Calculated properties

| compound | space group | case | functional | result |
|---|---|---|---|---|
| Sc5In | Cmmm | - | r²SCAN | average volume per atom 24 A^3/atom |
| Bi2AsS2(001) | P-1 | - | r²SCAN+rVV10 | E_vac − E_VBM (semilocal DFT) 5.79 eV; depth of the conduction band minimum below the vacuum level in semilocal DFT 5.10 eV |
| LiMg3Rh2 | P-3m1 | - | r²SCAN | density 5.11 g/cc; energy above the convex hull of competing phases 22 meV atom⁻¹; cohesive energy per atom 3.33 eV atom⁻¹; N(E_F) 0.32 per eV per atom |
| ZnInAsSe | R3m | (11-20) surface | r²SCAN+rVV10 | ionization energy 5.4 eV |